Computed values

| formula | space group | system | functional | remark | ΔE_sub [eV] |
|---|---|---|---|---|---|
| ScIn2N3 | P-3m1 | Hf incorporated on the Sc sublattice (Hf_Sc), 1-in-4 replacement | PBEsol | - | 1.00 |
| Pd12Ag3Ga | P4/mmm | Cu incorporated on the Ag sublattice (Cu_Ag) (site 1 of 2), 1-in-6 replacement | PET-OMat-S (machine-learned potential) | - | -0.08 |
| Hf5Si3 | P63/mcm | Li incorporated on the Si sublattice (Li_Si), 1-in-12 replacement | r²SCAN | - | 3.27 |
| La4SnSe3 | I4/mmm | In incorporated on the Sn sublattice (In_Sn), 1-in-4 replacement | MACE-MPA-0 (machine-learned potential) | - | 0.97 |
| Pd13Al9 | P-3m1 | Pt incorporated on the Pd sublattice (Pt_Pd) (site 1 of 4), 1-in-26 replacement | SCAN+rVV10 | doubtful: it includes the strain energy of another functional's geometry | -0.15 |
| TiTaMo2 | P4/mmm | Sc incorporated on the Ta sublattice (Sc_Ta), 1-in-8 replacement | r²SCAN+SOC | - | 1.46 |
| η-Ti4Ni2O | - | Hf incorporated on the Ti sublattice (Hf_Ti) (16-fold site), 1-in-16 replacement | r²SCAN | doubtful | 0.14 |
| CrFeRh14 | P4/mmm | Ru substituting for Rh (site 2 of 5), 1 in 28 | PBEsol | - | 0.15 |
| InGa4N5 | Imm2 | O substituting for N (next to 2 Ga and 2 In), 1 in 15 | PBEsol | - | -1.58 |
| platinum monosulfide | P42/mmc | Sn incorporated on the Pt sublattice (Sn_Pt), 1-in-16 replacement | BEEF-vdW | - | 0.54 |
| U2SbN2 | P-3m1 | S incorporated on the Sb sublattice (S_Sb), 1-in-6 replacement | PBEsol | - | -1.82 |
| diarsenic trioxide | C2 | Pb incorporated on the As sublattice (Pb_As), 1-in-12 replacement | r²SCAN+rVV10 | doubtful: it includes the strain energy of another functional's geometry | 1.51 |
| Sr2Ag4GaSn3 | C222 | Sb incorporated on the Sn sublattice (Sb_Sn) (4-fold site), 1-in-9 replacement | MACE-MPA-0 (machine-learned potential) | - | -0.17 |
| CrRh2Se4 | P-1 | Mn substituting for Rh, 1 in 8 | r²SCAN+rVV10 | doubtful: it includes the strain energy of another functional's geometry | -0.82 |
| Nb2WReSe8 | Pmm2 | Te substituting for Se (site 3 of 4), 1 in 16 | r²SCAN+D3(BJ) | doubtful | 0.54 |
| HfRuGe | Cc | Bi incorporated on the Ge sublattice (Bi_Ge) (next to 3 Hf and 6 Ru), 1-in-12 replacement | HSE06 | - | 2.18 |
| ZrTiIr2Co2Zn2 | P-4m2 | Na incorporated on the Zr sublattice (Na_Zr), 1-in-4 replacement | SevenNet-l3i5 (machine-learned potential) | - | 2.92 |
| MoIr3 | P63/mmc | Y incorporated on the Mo sublattice (Y_Mo), 1-in-6 replacement | MS-PBEl | - | 0.04 |
| IrZn15 | P-6m2 | Cd incorporated on the Zn sublattice (Cd_Zn) (site 1 of 5), 1-in-45 replacement | HSE06 | - | 0.36 |
| LiInSi2O6 clinopyroxene | - | Zn incorporated on the In sublattice (Zn_In), 1-in-4 replacement | r²SCAN | - | 2.88 |
| CsK2CoO2 | I4/mmm | Rb substituting for Cs, 1 in 5 | HSE06 | doubtful: it includes the strain energy of another functional's geometry | 0.05 |
| tellurium | P212121 | substitutional Bi atom (Bi_Te) (site 2 of 4), 1-in-32 replacement | PBEsol | - | 0.24 |
| γ-MoC | P-6m2 | Rh substituting for Mo, 1 in 18 | PET-OMat-S (machine-learned potential) | - | 2.14 |
| Cd2HgZnS4 | Pm | In incorporated on the Hg sublattice (In_Hg), 1-in-4 replacement | LDA | doubtful: it includes the strain energy of another functional's geometry | -0.12 |